First-principles data

MgPtPdAl intermetallic (F-43m), (1 1 0) surface plane, 4.4 Å film by PBEsol → density of electronic states g(E) within roughly 0.2 eV on either side of the Fermi level 0.470 states/eV per atom
yttrium cobalt silicide YCo2Si2 (I4/mmm) by LDA → density of electronic states g(E) within roughly 0.2 eV on either side of the Fermi level 0.619 states/eV per atom
IrPt2 intermetallic (P-3m1), (10-10) surface plane, 21.5 Å film by MS0 (remark: doubtful: it includes the strain energy of another functional's geometry) → γ_surf 2.29 J/m^2
YbPt2 intermetallic (Fd-3m), Cu on the Pt site, 1 in 16 by PBEsol → substitution energy 0.78 eV